Calculated properties

Calculations on substitutional Ca on the Nb site in niobium telluride Nb₃Te₄ (P6₃/m, no. 176) (1 of 12 replaced) with PBEsol yield a substitution energy of -0.63 eV. Calculations on a neutral Ni vacancy (site 1 of 2) in FePtPdNi (Amm2) (32-atom cell) with r²SCAN yield a density of states within about 0.4 eV of the Fermi level of 0.599 states/eV per atom, a spin polarisation near the Fermi level of -49.94 %, a net spin moment of the cell of 38.88 μB and a largest spin moment on one atom of 3.497 μB. Calculations on substitutional Y on the La site (12-fold site) in La₅Ag₂Sn intermetallic (I4/mcm, no. 140) (1 of 20 replaced) with HSE06 yield a substitution energy of -0.02 eV. With PBEsol, we obtain for substitutional Sn on the Ni site in NiAl₃ intermetallic (Pnma, no. 62) (1 of 8 replaced) a density of states within about 0.4 eV of the Fermi level of 0.275 states/eV per atom. Calculations on Na5H4F (R-3m) with HSE06 yield a calculated widest gap near the Fermi level of 4.772 eV and a calculated gap between filled and empty levels of 4.772 eV. Calculations on Ca₂CuGa₃Al₄ intermetallic (P-4m2, no. 115) with HISS yield a density of states within about 0.4 eV of the Fermi level of 0.206 states/eV per atom. With r²SCAN, we obtain for the (101) surface of CaCo2Sn2 (I4/mmm) (7.8 Å film) a density of states within about 0.2 eV of the Fermi level of 0.633 states/eV per atom. With HSE06, we obtain for a neutral Sc vacancy (next to 3 Pd, 4 Pt and 1 Rh) in Sc4RhPt2Pd (R-3m) (32-atom cell) a density of states within about 0.4 eV of the Fermi level of 0.462 states/eV per atom. With PBEsol, we obtain for substitutional Cl on the C site (site 1 of 2) in Ti₅C₄O (R-3m, no. 166) (1 of 16 replaced) a density of states within about 0.4 eV of the Fermi level of 0.319 states/eV per atom. Calculations on Zr₄Ta₂Si₃C₂ (C2, no. 5) with BEEF-vdW yield an energy of formation of -0.36 eV per atom. Calculations on the (11-20) facet of magnesium yttrium platinum silicide MgYPt₂Si₂ (P-3m1, no. 164) (film thickness 6.3 Å) with HSE06 yield a work function of 4.26 eV. With BEEF-vdW, we obtain for the neutral F vacancy in francium osmium fluoride FrOsF₆ (R-3, no. 148) (cell size N_atoms = 24) a net spin moment of the cell of 10 μB and a largest spin moment on one atom of 2.925 μB. With PBEsol, we obtain for the (100) facet of PtNi₂ intermetallic (C2/m, no. 12) (film thickness 3.9 Å) a net moment of 0.72 μB per atom. Calculations on LaNi3Cu2 (P6/mmm) with WC yield a density of states within about 0.4 eV of the Fermi level of 0.692 states/eV per atom. With r²SCAN, we obtain for the neutral Li vacancy in lithium strontium silver oxide LiSr₂AgO₄ (P4/mmm, no. 123) (32-atom host supercell, chemical potentials taken from the elemental phases) a defect formation energy of 4.14 eV. Calculations on a neutral Al vacancy (site 1 of 3) in In2Ga3Al3Sb8 (P1) (32-atom cell, from the pure elements) with r2SCAN+D3(BJ)-ATM (remark: doubtful) yield a defect formation energy of 2.39 eV. With r²SCAN, we obtain for a (110) surface slab of NiAu₂Zn intermetallic (thickness of about 8 Å, with substitution of the outermost Au by Ag) a work function of 4.51 eV. With SevenNet-0+D3(BJ) (machine-learned potential), we obtain for Te₂O₃F₂ (P-1, no. 2) a volume of 13.5 Å³ per atom. Calculations on the (100) surface of Rb5H3Cl2 (C2/m) (18.7 Å film) with HSE06 yield a surface energy of 0.23 J/m². With PBEsol, we obtain for a (110) film of VMnAl2 (about 12 Å thick, with Ga for the outermost Al) (remark: doubtful) a density of states within about 0.2 eV of the Fermi level of 0.483 states/eV per atom, a spin polarisation near the Fermi level of -42.70 % and a largest spin moment on one atom of 2.076 μB. With HSE06, we obtain for a (100) surface slab of barium palladium germanide BaPdGe₃ (thickness of about 9 Å, with substitution of the outermost Pd by Ni) a work function of 3.69 eV. Calculations on substitutional Ag on the Ca site in calcium lanthanum hafnium oxide CaLa₂HfO₆ (P2₁/c, no. 14) (1 of 4 replaced) with r²SCAN yield a lattice constant a of 5.750 Å, a lattice constant b of 5.966 Å, a lattice constant c of 10.16 Å, a mean distance from the doped site to its 6 nearest neighbours of 2.332 Å and a change in volume per atom of -0.067 %. With r²SCAN, we obtain for the neutral Re vacancy in rubidium rhenium chloride Rb₂ReCl₆ (Fm-3m, no. 225) (36-atom host supercell, chemical potentials taken from the elemental phases) (remark: not the ground state) a defect formation energy of 7.93 eV. Calculations on the (100) facet of Ca₄BiTe₂Br (I4/mmm, no. 139) (film thickness 15.7 Å) with HSE06 yield a mean distance to the nearest neighbour of 3.111 Å, a distance between the film's outermost nuclei of 12.96 Å and a shortest distance between two atoms of 3.032 Å. With PBEsol, we obtain for substitutional Sb on the Si site in Zr₃GeSi (C2/m, no. 12) (1 of 6 replaced) a substitution energy of 0.74 eV. With HSE06, we obtain for substitutional Sb on the Se site (site 1 of 2) in Cu₃Ga₃Se₂Te₄ (Cc, no. 9) (1 of 4 replaced) a calculated gap between filled and empty levels of 0.000 eV. With r²SCAN, we obtain for Pd3Tl2Se2 (R-3m) an elastic constant C33 of 68.09 GPa, an elastic constant C44 of 19.77 GPa, a Poisson's ratio (Hill average) of 0.355, a longitudinal speed of sound in a polycrystal of 2.797 km/s, a transverse speed of sound in a polycrystal of 1.326 km/s and an elastic Debye temperature of 160.3 K. With PBEsol+DMFT, we obtain for Heusler MnCo₂Ge a largest lasting moment of a d shell in the paramagnet of 3.401 μB and a largest instantaneous moment of a d shell of 3.581 μB. With N12, we obtain for a neutral H interstitial in 2H-VSe₂ (cell size N_atoms = 24) (remark: doubtful: the moment doesn't fit the electron count, so bands are partly filled on this k-mesh) a calculated gap between filled and empty levels of 0.000 eV. With HSE06, we obtain for the (11-20) facet of PtAg₂Cu₃ intermetallic (R3m, no. 160) (film thickness 4.1 Å) a density of states within about 0.2 eV of the Fermi level of 0.350 states/eV per atom. Calculations on the hafnium palladium arsenide HfPdAs (P-62m, no. 189) with r²SCAN yield a volume of 17.0 Å³ per atom. Calculations on ordered NiGe₀.₅Si₀.₅ (Pmc2₁, no. 26) with MACE-MPA-0 (machine-learned potential) yield an energy of formation of -0.39 eV per atom.